According to SCAN, the (0001) surface of 4H-Ge [P63/mmc] (13.1 Å film, hydrogen-capped) (remark: doubtful: it includes the strain energy of another functional's geometry) has a surface energy relative to the bulk and H2 molecules of 0.308 J/m².

At the MACE-MPA-0 (machine-learned potential) level, Pb₆Sn₄Se₃STe₆ [C2] shows a highest zone-centre vibration of the computed cell of 161.5 cm⁻¹ and an energy of mixing from Pb3Sn2Se2Te3 and Pb3Sn2S2Te3 in the Imm2 structure of -0.412 meV/atom.

According to DFT-PBEsol, ordered PdGe₀.₅Si₀.₅ [Pmc2₁] has a volume of 15.2 Å³/atom.

According to PBE+D3, a tin atom occupying an antimony lattice site in Ca₄Sb₂Se [P6̄m2] (doped with 25% tin) has a calculated gap between filled and empty levels of 0.000 eV.

According to PET-MAD-S 1.6 (machine-learned potential), TeSe₅ [C2] has a formation energy of 0.00 eV/atom.

According to DFT-PBEsol, the (101̄0) TiMoN₂ surface [P3̄m1] (9.8 Å slab) has a density of states within about 0.2 eV of the Fermi level of 0.442 states/eV per atom.

According to DFT-PBE, the (111) Sr₂CoH₆ surface [Fm3̄m] (8.6 Å slab) has a distance between the film's outermost nuclei of 6.293 Å and a shortest distance between two atoms of 1.612 Å.

At the hybrid DFT (HSE06) level, an antimony atom occupying a tellurium lattice site (site 2 of 2) in Mg₂Hg₂SeTe₃ [Pmm2] (doped with 8.33% antimony) (remark: doubtful: the step to a band edge, which was taken from another method's bands, may not hold here) shows a calculated gap between filled and empty levels of 0.121 eV.

At the DFT-PBEsol level, a tin atom occupying a germanium lattice site in Hf₃Ge₂ [P4/mbm] (1/12 substitution) shows a lattice constant a of 7.139 Å, a lattice constant c of 3.665 Å, a mean distance from the doped site to its 9 nearest neighbours of 2.846 Å and a change in volume per atom of 1.420 %.

At the DFT (LDA) level, the (100) surface of InAl2As2Sb [Imm2] (4.2 Å film) shows an electron affinity of 3.86 eV.

According to DFT-PBEsol, Ag3Au2CuSn6 [R-3] has a calculated band gap of 0.00 eV.

At the DFT-PBEsol level, the (100) ordered Hf₀.₅Ti₀.₅O₂ surface [C2] (9.7 Å slab) shows a mean distance to the nearest neighbour of 1.883 Å, a distance between the film's outermost nuclei of 9.109 Å and a shortest distance between two atoms of 1.791 Å.

According to PW91, a fluorine atom occupying an oxygen lattice site (2-fold site) in InVO₃ [R32] (doped with 4.17% fluorine) has a density of states within about 0.4 eV of the Fermi level of 0.439 states/eV per atom, a spin polarisation near the Fermi level of 96.94 %, a net spin moment of the cell of 16.93 μB and a largest spin moment on one atom of 2.008 μB.

At the DFT-PBE level, the (100) PtPdSi₂ surface [Pmn2₁] (7.2 Å slab) shows a surface energy of 1.38 J/m2.

According to HSE06@PBE, ordered In₀.₅Ga₀.₅Se [P3̄m1] has a calculated smallest direct gap of 1.072 eV.

According to DFT-PBE, Hf₃ZrNb₂C₃N₃ [Pm] has a volume of 11.9 Å³/atom.

According to hybrid DFT (HSE06), a film, in (110) orientation, of InP (indium(III) phosphide) (about 8 Å thick, with bismuth in place of the outermost phosphorus) (remark: doubtful: the step to a band edge, which was taken from another method's bands, may not hold here) has an electron affinity of 3.21 eV.

According to HSE03, a (112̄0)-oriented surface of RbAsF₆ (rubidium hexafluoroarsenate(V)) [R3̄] (7.8 Å slab) has an ionization potential of 11.09 eV.

At the rVV10 level, a neutral N vacancy (site 7 of 8) in GeSi5N8 [Pm] (28-atom cell) (remark: doubtful) shows a net spin moment of the cell of 0.497 μB and a largest spin moment on one atom of 0.063 μB.

According to SevenNet-l3i5+D3(BJ) (machine-learned potential), Sr₅Ta₂Nb₂O₁₅ [P3̄m1] has a shear modulus (Hill average) of 47.72 GPa, a Young's modulus (Hill average) of 127.0 GPa, an elastic constant C11 of 229.9 GPa, an elastic constant C12 of 86.61 GPa, an elastic constant C13 of 77.62 GPa and an elastic constant C33 of 188.3 GPa.

According to HSE06@PBE, K2S [Fm-3m] has a calculated band gap of 3.29 eV.

At the DFT (LDA) level, the (010) In₃PSb₂ surface [Imm2] (6.7 Å slab) shows an ionization potential of 4.93 eV.

According to PET-OMAD-S (machine-learned potential), the (112̄0) ZnSnPAs surface [R3m] (8.3 Å slab) has a surface energy of 0.62 J/m2.

According to PET-OMat-S (machine-learned potential), the (100) WNb surface [Cmmm] (6.4 Å slab) has a surface energy of 3.09 J/m2.